compound	space group	method	result
MgNiRhSn	F-43m	r2SCAN	Fermi-level density of states 0.66 per eV per atom
AmCuBa2O6	I4/m, tetragonal	r²SCAN+U	highest spin moment in any atom-centred sphere 3.28 Bohr magnetons
CaAu2Zn3	P6/mmm	r2SCAN	450 nm reflectance 58 %; 550 nm reflectance 68 %; 633 nm reflectance 78 %; 650 nm reflectance 79 %
Ir3Mg2Sb	P-3m1, trigonal	r2SCAN	compression modulus 184 GPa
C10H10Cl4MnN2	C2/c, monoclinic	r²SCAN+rVV10	electron effective mass for density of states calculations 9.0 m₀; effective conduction band density of states (300 K) 6.8e+20 per cm³; spacing of the two lowest conduction bands in the spin channel of the CBM 0.00 eV; m*_DOS,h 20 m₀; effective DOS N_v (T = 300 K) 2.2e+21 per cm³; energy offset ΔE to the next same-spin valence band 0.18 eV
Al4CoY	Cmcm, orthorhombic	r2SCAN	avg. Im ε_inter for λ from 800 to 2500 nm 37
Sn2Ga2Sc5	Cmce, orthorhombic	r2SCAN	Sn 5s electron count per atom (filled states) 1.5; occupied Sn 5s band centre relative to E_F -7.35 eV; Sn 5p electron count per atom (filled states) 3.2; occupied Sn 5p band centre relative to E_F -2.01 eV
CrSeS	P63mc, hexagonal	r²SCAN+rVV10 shifted to the HSE06 gap	n_o(589 nm) 4.67; RI at 589 nm (along c) 3.88